Compound, System, Method, Remark, Result
interstitial O near the interface of amorphous Al2O3 on β-Ga2O3(-201), "3.1 Å into the amorphous Al2O3 from interface 1, bonded to 2 Al + 1 O at charge +2, bonded to 3 Al at charge -2", HSE, one site in one model; this method missed its lab check, (0/-2) CTL referenced to the VBM of β-Ga2O3 2.93 eV; transition level below conduction band of β-Ga2O3 (0/-2) 1.27 eV; thermodynamic transition level ε(0/-2) relative to the valence band maximum of amorphous Al2O3 2.25 eV; (0/-2) charge transition level below the CBM of amorphous Al2O3 3.19 eV
an O vacancy near the interface of amorphous SiO2 on β-Ga2O3(-201), "3.0 Å into the amorphous SiO2 from interface 1, at a site bonded to 2 Si", r²SCAN, one site in one model; not converged with the cell's size; the same calculation in HSE06 missed its lab check, (+2/0) CTL referenced to the VBM of β-Ga2O3 2.05 eV